DFT results

formula; space group; functional; remark; formation energy per atom [eV/atom]
TiRhNi2; No. 139; r2SCAN+rVV10; -; -0.5
MoIr2CuAl4; No. 99; DFT-LDA; doubtful: it includes the strain energy of another functional's geometry; -0.5
Al5As4Sb; No. 160; vdW-DF-cx; doubtful: it includes the strain energy of another functional's geometry; -0.4
CsOsF6; R-3m; vdW-DF-C09; -; -2.4
Na2BiInTe4; No. 10; AM05; doubtful: it includes the strain energy of another functional's geometry; -0.5
HfZrS4; No. 15; rVV10; -; -1.7
NbNiSi; P4/nmm; rMS-RPBEl; -; -0.7
MnIrCoGe; No. 216; PET-OMat-S (machine-learned potential); -; -0.2
PdCuAl2; No. 225; DFT-LDA; -; -0.6
Pb3SnS4; No. 12; r2SCAN meta-GGA; -; -0.6
Ba2CoO3; No. 71; BEEF-vdW; -; -2.1
In3Ga4P4As3; No. 160; r2SCAN meta-GGA; -; -0.4
InPO4; F-43m; vdW-DF2; -; -1.7
TiVRu2Si4; No. 123; PET-OMat-S (machine-learned potential); -; -0.4
PbGe2; No. 44; optB88-vdW; -; 0.2
Hg2SnGeSb4; No. 82; LAK; doubtful: it includes the strain energy of another functional's geometry; 0.1